compound, space group, method, computed bandgap energy [eV]
potassium tin tungsten oxide K2Sn2W3O12, I213, HSE06 hybrid DFT, 4.43
cesium copper tin sulfide CsCuSnS3, C2/c, r2SCAN+rVV10, 0.40
sodium yttrium tungsten oxide NaY5W12O32, P2/m, HSE06 hybrid DFT, 2.51
Cs3Zr7BCl20, R-3c, HSE06 hybrid DFT, 1.92
Rb4AsBr3, P21, r2SCAN+rVV10, 1.07
Be2BPN4, P21/c, r2SCAN meta-GGA, 5.57
tantalum nickel boride TaNiB2, Cmcm, DFT (PBEsol), 0.00
zirconium platinum germanide ZrPtGe, F-43m, r2SCAN meta-GGA, 1.34
CaAg2SnO4, C2/c, HSE06 hybrid DFT, 2.34
perovskite YGaO3, -, r2SCANh, 5.80
Zn(OH)2, P212121, r2SCAN+rVV10, 3.34
Na8GdGa6Ge5O24(CH4)(BH4), P2, HSE06 hybrid DFT, 4.92